formula  symmetry  system  functional  remark  result
trigonal SiO₂  P3₁21, #152  α-quartz phase, under uniaxial compressive stress along [0001]  r²SCAN  -  interatomic distance of the most elongated Si-O neighbor pair at 10% strain in compression 1.608 Å; interatomic distance of the most elongated Si-O neighbor pair at 12% strain in compression 1.608 Å
gaseous Si(OH)(OEt)  -  name: ethoxo(hydroxo)silicon  binary-encounter-Bethe (BEB) theory on Hartree-Fock orbitals with an ωB97M-V threshold  not checked against measurements  total ionisation cross section σ_ion for 10 eV electrons 0.125 Å²; total ionisation cross section σ_ion for 12 eV electrons 0.516 Å²; total ionisation cross section σ_ion for 15 eV electrons 1.39 Å²; total ionisation cross section σ_ion for 20 eV electrons 3.63 Å²; total ionisation cross section σ_ion for 30 eV electrons 7.25 Å²; total ionisation cross section σ_ion for 50 eV electrons 10.4 Å²
one N atom replacing one O atom in amorphous In-Ga-Zn oxide (In:Ga:Zn atomic ratio 3:2:1)  -  fourfold-coordinated O site, originally 1.89 Å from Ga, 1.94 Å from Zn, 2.18 and 2.49 Å from two In, Fermi level at the bottom of the conduction band, ½N₂ and ½O₂ as references  r²SCAN  a learned potential made the glass; not checked against measurements, and a related check on crystals missed; a single hole may be bound too weakly; one site in one model  formation energy in charge state 0 4.76 eV
Ge (Fd-3m) with N on 0.781% of the Ge sites (3.4×10²⁰ cm⁻³)  -  periodic array of neutral dopants, at the undoped r2SCAN lattice  r²SCAN  not checked against measurements  calculated bandgap variation arising from impurity-induced lattice strain alone 0.024 eV
a shorted capacitor of tetragonal (P4mm) BaTiO3 (001) between RuO2-ended SrRuO3(001) electrodes  -  17 cation planes thick, ending in BaO, at -2% biaxial strain, cubic perovskite SrRuO3 strained to fit the film, abrupt single-domain model  TASK on r²SCAN+rVV10 geometries  the same calculation in HSE06 missed its lab check; sensitive to spin; carriers spilled into the film in r2SCAN+rVV10, so barriers and fields reflect a pinned band edge, not the interface  electron Schottky barrier height with polarization pointing away from the interface 1.53 eV; electron SBH at the interface on the head side of the polarization vector 0.09 eV; hole barrier height for polarization directed away from the interface 1.13 eV; Φ_p (P pointing toward the interface) 2.58 eV
amorphous indium gallium zinc oxide with an atomic ratio of In:Ga:Zn = 2:3:1  -  Ga atom (bonded to 4 O; 3.35 Å from the defect) at interstitial H (charge +1; as a hydroxyl; nearest metals Ga at 2.6 Å, Zn at 2.6 Å, Ga at 2.6 Å, Ga at 2.9 Å and Ga at 3.3 Å)  r²SCAN  not checked against measurements; a learned potential made the glass; without the cell's charged background, about 0.2 eV higher per unit of positive charge; with the core hole its sign may differ  initial-state chemical shift of the Ga 1s binding energy from its mean in the defect-free film 0.06 eV; defect-induced initial-state shift in the Ga 1s binding energy of the same atom 0.24 eV
clean (010)-oriented NiSi surface (Pnma convention, b shorter than a and c)  -  Al atom (in AlCl2; bonded to 2 Cl, and to 2 Si of the surface) of reacted AlMeCl2 (split into AlCl2 (on Ni and Si) and CH3 (on Si)), adsorption density 0.89 nm⁻²  r²SCAN on r²SCAN+rVV10 geometries  the thin slab distorts; the surface is metastable, as it has a lower form; other products may be lower  ground-state Bader charge of Al 2.10 e; Bader charge on core-ionised Al, counting the hole's positive charge 1.09 e; adsorbate Bader electron gain in the core-hole state (overstates charge transfer) 1.79
dimerized Si(100) slab (2×1 reconstruction, one terminal H per dimer atom)  -  band of the rock of CH3 bonded to C (mixed with the C-C stretch of CH3 bonded to C; rock of CH3 bonded to N; the 2nd highest in wavenumber of 4 such; 4 modes per cell) at the reacting site after the step Si-H* + Hf(NEtMe)4 → Si-Hf(NEtMe)3* + HNEtMe, supercell cross-section 1.2 nm²  rev-vdW-DF2  not checked against measurements; the product may have lower forms  infrared intensity per cell for polarization perpendicular to the surface 5.0 km/mol
gas-phase negative ion formation via e⁻ + SiCl(NH₂)₃ → Si(NH₂)₃ + Cl⁻  -  -  B2GP-PLYP-D3(BJ)//ωB97X-D3(BJ)  not checked against measurements  0 K thermochemical threshold energy 1.54 eV
H:Si₀.₅Ge₀.₅(100)-2×1 (two H per dimer, one on each atom)  -  reaction Si-H* + Hf(NEtMe)4 → Si-Hf(NEtMe)3* + HNEtMe (ligand exchange on a hydrogen-ended surface), periodic surface cell, 1.22 nm²  transition-state theory on rev-vdW-DF2//r²SCAN+rVV10  not checked against measurements; a lower path may exist; one random arrangement of the alloy; the products lie above the transition state  log10[k(100 °C)/s⁻¹], starting from the adsorbed state 5.4; log10[k(200 °C)/s⁻¹], starting from the adsorbed state 6.9; log10[k(300 °C)/s⁻¹], starting from the adsorbed state 7.9; log10[k(400 °C)/s⁻¹], starting from the adsorbed state 8.7
bare AlN(101̄0) surface  -  surface Al atom (bonded to 3 N, and to Ru of the adsorbate; 0.2 Å below the adsorbate-free surface's top heavy atom; one of 2 alike) beside intact adsorbed RuCp2, adsorption density 1.08 nm⁻²  PBEsol ΔSCF on r²SCAN+rVV10 geometries  its lab check passed, but had no case like this; partly dissociated, with a bond stretched by over 18%; its calibration, in a metal, may not carry over  Al 2p3/2 core ionization energy (relative to the vacuum level of the surface with no adsorbate, calibrated using one experimental peak) 78.16 eV
amorphous In-Ga oxide (In:Ga = 1:2)  -  O atom (bonded to 3 Ga at 1.88 to 1.96 Å), defect-free, quenched sample 1  r²SCAN  such values missed their lab check; a learned potential made the glass  ¹⁷O quadrupolar coupling constant C_Q 6.12 MHz; quadrupolar asymmetry 0.36